Calculated properties

1. BaAuSb [P63/mmc], (10-10) surface, ending in half a plane of Ba over AuSb: r²SCAN+rVV10 direction-averaged surface stress (tensile positive) -0.5 N/m
2. rhombohedral CaHf4S8 [#166], (0001) slab, outermost layer a half-occupied layer of Ca, subsurface 4 S: DFT-r2SCAN direction-averaged surface stress (tensile positive) -0.2 N/m